Calculations on a shorted capacitor of polar (Pca21) Hf0.5Zr0.5O2 (001) between W(110) electrodes (8 cation planes thick, ordered alloy, bcc W strained to fit the film, abrupt single-domain model, polarization counted from cubic fluorite, with Zr in place of all the outermost cations at its top interface) with PBEsol on r2SCAN+rVV10 geometries (remark: not checked against measurements; such voltages were far off in lab checks, mostly with the wrong sign) yield a built-in voltage Vbi (top minus bottom electron barrier, D = 0) of 0.05 V.
With binary-encounter-Bethe (BEB) theory on G0W0 levels//ωB97X-D3(BJ), we obtain for gaseous VCl3(OEt) (name: trichloro(ethoxo)vanadium) (remark: not checked against measurements) a peak total electron-impact ionisation cross-section of 20.8 Å² and a peak position of the electron-impact ionization cross section of 76 eV.
With r2SCAN on HSE06 geometries, we obtain for a Ni substitutional on B in boron nitride (BN) [No. 216] (charge 0, spin 3/2, about Td symmetry, nucleus: N with 4 B at 1.55 to 1.57 Å, 3.97 Å from the atom with the most spin, mean of 12 alike) (remark: in a test radical the isotropic part was over 25% off the all-electron value) a ¹⁴N isotropic hyperfine coupling constant of 1.60 MHz and a nitrogen-14 anisotropic hyperfine parameter (A∥ − a)/2 of 0.42 MHz.
With r²SCAN, we obtain for vanadium disilicide (VSi2) [No. 180] (C40 structure, in tension along [10-10], other stresses relaxed) (remark: not checked against measurements) an ε_eng at peak tensile stress of 15 %.
Calculations on an Be atom inserted into amorphous MoN (relaxed from the largest voids, mean over sites) with PBEsol on r2SCAN geometries (remark: the same calculation in r2SCAN missed its lab check; a learned potential made the glass; single hops understate the barrier to diffusion) yield a smallest single-jump activation barrier of 0.74 eV.
With r2SCAN ΔSCF on r2SCAN+rVV10 geometries, we obtain for an O atom (bonded to H and C, and to La of the surface; donating an H bond to O) of intact adsorbed HCOOH on hydroxylated hexagonal La2O3(0001) (10.0 OH/nm²) (coverage 0.83 per nm²) (remark: its lab check passed, but had no case like this; one of several forms of this termination; the surface is metastable, as it has a lower form; the substrate's O line converged slowly; at best metastable, as a reacted form is lower; a bond of the surface opens; a little less sure, as it converged slowly) a ΔEB(O 1s) relative to the substrate line of 3.88 eV and a screening component of the substrate-referenced oxygen 1s binding-energy shift of 1.63 eV.
With r2SCAN+rVV10, we obtain for an isolated slab of 4 cation layers cleaved from bulk rutile SnO2 (P42/mnm) along the (110) plane (2×1 cell, with 1 × (O replaced by 2 Cl) on each face per 43 Å² cell) (remark: not checked against measurements) an average bond length d_avg of Cl at the surface (cation coordination number 1) of 2.34 Å, an average Bader charge of surface Cl bonded to 1 cation of -0.57 e, a ⟨dM–Cl⟩ for surface μ_2-Cl of 2.51 Å, a mean QTAIM charge of surface Cl with 2 nearest-neighbour cations of -0.56 e, a ⟨dM–O⟩ for surface μ_2-O of 1.96 Å and a mean QTAIM charge of surface O with 2 nearest-neighbour cations of -1.18 e.
With r2SCAN ΔSCF, we obtain for C on Si's site next to Mg on Si's site in 4H-SiC [P63mc] (4H polytype, charge -2, on the Si site with 4 C at 1.88 to 1.89 Å, atom: C with 4 C at 1.59 to 1.71 Å, part of the defect) (remark: such values missed their lab check) a ΔEB(C 1s) relative to the perfect-crystal C site average of 2.49 eV, an initial-state contribution to the C 1s core-level shift relative to the average over C sites in the perfect crystal of 2.65 eV and a final-state contribution to the C 1s core-level shift relative to the average over C sites in the perfect crystal of -0.16 eV.
Calculations on gaseous SiH3(SH) (name: (sulfanyl)silane) with binary-encounter-Bethe (BEB) theory on G0W0 levels//ωB97X-D3(BJ) (remark: not checked against measurements) yield a peak position of the electron-impact ionization cross section of 60 eV.
With r2SCAN molecular dynamics, we obtain for the recoil ejection of TiO from the surface of TiN(100) with 2 O substituted for each N at 8.4 per nm², from the bare surface (kick along the outward normal to the group TiO as a whole with ligands that it shared with its neighbours, which has 1 Ti-N, 3 Ti-O and 2 O-Ti bonds to the surface and whose Ti lies 2.55 Å below the highest atom, 0.71 nm² cell at 0 K, one trajectory after a recoil of 12.57 eV) a largest displacement of any substrate atom when the TiO fragment breaks free of the surface of 0.44 Å.
Calculations on the aqueous oxidation of the Ge-Ge bond of Ge(OGeH3)2(GeH3)-GeH3 (a cluster model of germanium under its native oxide) by peracetic acid (3 further explicit waters, etchant at 1 mol/L, multistep oxidation) with B3LYP-D4/C-PCM (remark: this method missed its lab check; ωB97M-V's barriers for Ge and SiGe are far above those from measured etch rates) yield a Gibbs free energy rise ΔG (25 °C, between the two barrier-defining points of ωB97M-V) of 72.1 kJ/mol.
With HSE, we obtain for In substituting for Hf near the a-HfO2/a-InGa3Zn2O8 interface (1.8 Å into the amorphous HfO2 from interface 1, at a site bonded to 6 O) (remark: one site in one model) a net magnetic moment (spin only) in charge state 0 of 1 μB, a d(In–O), shortest bond of the In atom, q = 0 of 2.084 Å, an intrinsic atomic orbital (IAO) partial charge of In in charge state 0 of 1.18 e and a Hirshfeld spin on the main spin-bearing atom, O, q = 0 of 0.48 μB.
Calculations on an F atom (bonded to S; F-S 1.60 Å) of intact adsorbed SF4 on bare α-Al2O3(0001) (coverage 0.73 per nm²) with PBEsol ΔSCF on r2SCAN+rVV10 geometries (remark: its lab check passed, but had no case like this; partly dissociated, with a bond stretched by over 18%; at best metastable, as a reacted form is lower; less sure, as electrons probably drifted into a level that the hole pulls down) yield an EB(F 1s) (adsorbate-free surface E_vac = 0, calibrated to one experimental line) of 692.51 eV.
With detailed balance with unit sticking on optB88-vdW//rev-vdW-DF2, we obtain for Al(N(CH3)2)2(acac) adsorbed on Al-terminated Ni2Al3(10-11) (acac: acetylacetonate) (remark: the same calculation in rev-vdW-DF2 missed its lab check on binding energies) a log10 of the rate constant for desorption in s⁻¹ at 200 °C of -17.4, a log10 of the rate constant for desorption in s⁻¹ at 300 °C of -10.6 and a log10 of the rate constant for desorption in s⁻¹ at 400 °C of -5.8.
With transition-state theory on HSE06-D3(BJ)//r2SCAN+rVV10 with a ωB97M-V cluster correction, we obtain for the reaction H2O(g) → OH* + H* (dissociative adsorption) at the two atoms of one dimer (bare Ge and bare Ge) on Ge(001)-(2×1):Cl surface, apart from the reacting sites (2.56 nm² cell) (remark: r2SCAN+rVV10 missed its lab check on barriers) a log₁₀ of the rate of crossing the barrier from the gas, per free site, in s⁻¹, at p = 1 Torr and T = 300 °C of 0.6, a log₁₀ of the rate of crossing the barrier from the gas, per free site, in s⁻¹, at p = 1 Torr and T = 400 °C of 0.8, a log₁₀ of the rate of crossing the barrier from the gas, per free site, in s⁻¹, at p = 1 Torr and T = 500 °C of 1.0, a log10 k_ads→TS (k in s⁻¹) at 300 °C of 1.6, a log10 k_ads→TS (k in s⁻¹) at 400 °C of 3.3 and a log10 k_ads→TS (k in s⁻¹) at 500 °C of 4.5.
With PBEsol on HSE06 geometries, we obtain for the Fe-Ca pair (Fe_Ga–Ca_Ga) in wurtzite gallium mononitride (charge -1, spin 5/2, about Cs symmetry, nucleus: Ga with 4 N at 1.94 to 1.95 Å, 3.15 Å from the atom with the most spin, mean of 2 alike) a nuclear quadrupole coupling constant (NQCC) of gallium-69 of -1.50 MHz and an atomic spin population (Voronoi partitioning) of 0.012 electrons.
Calculations on the reaction O-H* + O-Ga(OH)2* → (O)2Ga(OH)* + H2O (condensation; following O-H* + GaMe3 → O-GaMe2* + CH4 and then O-GaMe2* + H2O → O-GaMe(OH)* + CH4 and then O-GaMe(OH)* + H2O → O-Ga(OH)2* + CH4; the grafted Ga is bonded to one O and one OH of the surface) on amorphous SiO2 with 4.1 OH per nm² (1.45 nm² cell) with transition-state theory on HSE06-D3(BJ)//r2SCAN+rVV10 with a CCSD(T) cluster correction (remark: not checked against measurements; one patch of a glass that a learned potential made; the products lie above the transition state) yield a log₁₀(k/s⁻¹) for barrier crossing at 100 °C of 6.6, a log₁₀(k/s⁻¹) for barrier crossing at 200 °C of 7.8, a log₁₀(k/s⁻¹) for barrier crossing at 300 °C of 8.6 and a log₁₀(k/s⁻¹) for barrier crossing at 400 °C of 9.2.
With r²SCAN, we obtain for an In atom (with a share of the trapped electrons; neighbours O at 2.23, 2.25, 2.25, 2.27 and 2.35 Å; nearest metal Zn at 2.96 Å; 1.68 Å from the defect) at an O vacancy (charge 0; the missing O was bonded to 2 In and 1 Zn; nearest metals In at 1.7 Å, In at 1.9 Å, Zn at 2.0 Å, Zn at 2.9 Å and Ga at 3.6 Å) in amorphous mixed oxide of indium, gallium and zinc in the atomic proportions 2:1:2 (remark: not checked against measurements; a learned potential made the glass; with the core hole its sign may differ) an In 1s XPS binding energy shift (initial-state approximation) referenced to the mean of all In sites in the defect-free film of 0.14 eV and a defect-induced initial-state shift in the In 1s binding energy of the same atom of 0.71 eV.
Calculations on the C-Sn pair (C_i–Sn_C) in diamond (carbon) (in its lowest form at each charge) with DD-r2SCAN (remark: depends on the cell's size; the spin is unsure) yield a (0/-1) CTL above the VBM of 3.27 eV, a dε(0/-1)/dP, referenced to the VBM of 2 meV/GPa and a d[EC − ε(0/-1)]/dP of 4 meV/GPa.
Calculations on one impact of a neutral 25 eV Ar atom on initially adsorbate-free p(2×2) asymmetric-dimer Si(100) slab with F added at an areal density of 8.5 nm⁻² (incident along the normal, on a line that passes 0.78 Å from F 1.4 Å above the top and 0.24 Å from Si 0.1 Å below the top, slab at 0 K, depths below the host's highest atom, negative above it) with r2SCAN molecular dynamics (remark: one trajectory, not a mean) yield a substrate kinetic energy Ek at 68.4 fs of 16.05 eV, a substrate kinetic energy Ek at 109.2 fs of 10.21 eV, a substrate kinetic energy Ek at 151.1 fs of 4.67 eV, a substrate kinetic energy Ek at 235.1 fs of 5.82 eV, a substrate kinetic energy Ek at 277.1 fs of 7.52 eV and a substrate kinetic energy Ek at 319.1 fs of 5.43 eV.
With B3LYP-D4/C-PCM, we obtain for the aqueous cleavage of the Si-Ge bond of Si(OH)2-Ge on an edge of a ten-atom cage cut from silicon and capped with H, as on a (100) face, with Si elsewhere (a cluster model of SiGe) by OH⁻ (3 further explicit waters, etchant at 1 mol/L, associative path) (remark: this method missed its lab check; ωB97M-V's barriers for Ge and SiGe are far above those from measured etch rates) a Gibbs free energy rise ΔG (25 °C, between the two barrier-defining points of ωB97M-V) of 74.0 kJ/mol.
Calculations on the reaction AlHI2* → AlI2* + H* on Al/Cu-terminated θ-CuAl2(101) with rev-vdW-DF2 (remark: this method missed its lab check) yield an activation barrier relative to the adsorbed reactant of 0.27 eV and an Ea,app (from the gas-phase reactant) of -1.49 eV.
Calculations on a Zn atom (bonded to 4 O; 3.24 Å from the defect) at an O vacancy holding one H (charge +1; as H on metal; the missing O was bonded to 4 Zn; nearest metals Zn at 2.0 Å, Zn at 2.0 Å, Zn at 2.9 Å, Zn at 2.9 Å and Zn at 3.3 Å) in amorphous In-Ga-Zn oxide (In:Ga:Zn = 1:3:6) with r²SCAN (remark: such values missed their lab check; a learned potential made the glass) yield a ⁶⁷Zn C_Q of 21.7 MHz and a ηQ of 0.32.
With G0W0@ωB97X-D3(BJ)//ωB97X-D3(BJ), we obtain for gaseous Sn(iPr)(NMe2)3 (name: tris(dimethylamido)(isopropyl)tin) (remark: not checked against measurements) a binding energy of occupied level 20, counted from the highest, with levels of like energy grouped of 20.2 eV, a binding energy of occupied level 21, counted from the highest, with levels of like energy grouped of 22.5 eV, a binding energy of occupied level 22, counted from the highest, with levels of like energy grouped of 24.8 eV and a binding energy of occupied level 23, counted from the highest, with levels of like energy grouped of 27.0 eV.